DFT results

compound; symmetry; functional; result
SiGeO4; I-4; hybrid DFT (HSE06); theoretical smallest direct gap 6.849 eV
AuNiBa4; C2/m; MACE-MPA-0 (machine-learned potential); bulk modulus 11 GPa